DFT results

According to TASK, V_S near the a-SiO₂/1L-MoS₂ interface (1.5 Å into the monolayer MoS2 from interface 1, at a site bonded to 3 Mo) (remark: one site in one model; one charge is only metastable; the same calculation in HSE06 missed its lab check) has a thermodynamic charge transition level ε(+1/0) relative to the valence band maximum of monolayer MoS₂ of -0.15 eV.
According to optB86b-vdW on r2SCAN geometries, Sc migration by the vacancy mechanism in Cu in Fm-3m (on Cu's site, paired with a vacancy of Cu) (remark: the same calculation in r2SCAN missed its lab check on differences between solutes) has a diffusion activation energy at the equilibrium vacancy concentration of 1.56 eV and an Ea for diffusion at constant cv of 0.42 eV.
According to LDA, polar orthorhombic (Pca21) ZrO2 with Ce on 6.25% of the cation sites ((001) film at +2% biaxial strain, one quasi-random Zr30Ce2O64 cell, uniform polarization reversal with oxygen crossing the cation planes, through Pbcm) (remark: the same calculation in r2SCAN+rVV10 missed its lab check; real films switch at far lower fields) has a homogeneous-switching coercive field from the path's steepest slope, forward of 13.1 MV/cm and an Ec,int from the path's maximum slope, backward direction of 13.1 MV/cm.
At the HSE06 on r2SCAN geometries level, an O atom (bonded to 3 In and 1 Ga; 2.51 Å from the defect) at an O vacancy holding two H (charge +2; as one H on metal and a hydroxyl; the missing O was bonded to 1 In and 2 Ga; nearest metals Ga at 1.9 Å, In at 2.1 Å, Ga at 2.5 Å, In at 3.1 Å and Ga at 3.5 Å) in amorphous 2:3:1 indium-gallium-zinc oxide (remark: such values missed their lab check; a learned potential made the glass) shows a ¹⁷O quadrupole coupling constant (C_Q) of -1.71 MHz.